Cu2CdCl4 in P-42m (on the lattice of Cu2ZnCl4) was studied in r²SCAN+D3(BJ) (remark: doubtful), where its mean electronic relative permittivity equals 3.991 and its long-wavelength refractive index (mean over directions) equals 1.998.
Within GGA-PBEsol, Li₃Tl₂I₅ in C2/m is found to have a mean electronic relative permittivity of 4.965 and a long-wavelength refractive index (mean over directions) of 2.228.
Within GGA-PBEsol, Ga₂HgS₂Se₂ in C2 (at 1 GPa) (remark: doubtful) is found to have a mean electronic relative permittivity of 8.039 and a long-wavelength refractive index (mean over directions) of 2.835.
SrPbTeO6 in P312 was studied in DFT-LDA, where its mean electronic relative permittivity equals 3.898, its long-wavelength refractive index (mean over directions) equals 1.974 and its birefringence (extraordinary less ordinary index) equals -0.280.
Within GGA-PBEsol, Cd₂Mg₂STe₃ in Cm (at 1 GPa) (remark: doubtful) is found to have a mean electronic relative permittivity of 6.622 and a long-wavelength refractive index (mean over directions) of 2.573.
Within r²SCAN, HfSn5Se12 in C2 is found to have a mean electronic relative permittivity of 5.500 and a long-wavelength refractive index (mean over directions) of 2.345.
Within r²SCAN, TaPO5 in P4/nmm is found to have a mean electronic relative permittivity of 3.714, a long-wavelength refractive index (mean over directions) of 1.927 and a birefringence (extraordinary less ordinary index) of 0.053.
Au2ZnCl4 in I-4 was studied in GGA-PBEsol (remark: doubtful), where its mean electronic relative permittivity equals 4.773 and its long-wavelength refractive index (mean over directions) equals 2.185.
Within GGA-PBEsol, Zn₂CdMgO₄ in Pmm2 (remark: doubtful) is found to have a mean electronic relative permittivity of 5.144, a mean lattice thermal conductivity at 300 K of 13.88 W/(m K), a mean lattice thermal conductivity at 300 K with a single isotope of each element of 14.58 W/(m K) and a long-wavelength refractive index (mean over directions) of 2.268.
AlPS₂TeSe in P1 (2 + 2 superlattice) was studied in r²SCAN, where its mean electronic relative permittivity equals 5.944 and its long-wavelength refractive index (mean over directions) equals 2.438.
CdZn₃O₂SeS in P1 was studied in GGA-PBEsol (remark: doubtful), where its mean electronic relative permittivity equals 7.103 and its long-wavelength refractive index (mean over directions) equals 2.665.
GaAlCuS₃Br in Cm (+1.5% shear strain between [001] and [010]) was studied in GGA-PBEsol (remark: doubtful), where its mean electronic relative permittivity equals 6.215 and its long-wavelength refractive index (mean over directions) equals 2.493.
Sc₂Hg₂Cu₂TeS₅ in P1 was studied in GGA-PBEsol (remark: doubtful), where its mean electronic relative permittivity equals 10.25 and its long-wavelength refractive index (mean over directions) equals 3.201.
Within GGA-PBEsol, RuRbKO₂Cl₄ in I4̄m2 is found to have a mean electronic relative permittivity of 3.134 and a long-wavelength refractive index (mean over directions) of 1.770.
NbBiO₄ in Cmc2₁ (+2% biaxial strain in the (001) plane, other dimensions held) was studied in r²SCAN+D3(BJ), where its mean electronic relative permittivity equals 5.872 and its long-wavelength refractive index (mean over directions) equals 2.423.
TiZnF₆ in C2/m was studied in GGA-PBEsol, where its mean electronic relative permittivity equals 2.571, its long-wavelength refractive index (mean over directions) equals 1.603 and its lowest optical phonon at the zone centre (negative if imaginary) equals -27.57 cm⁻¹.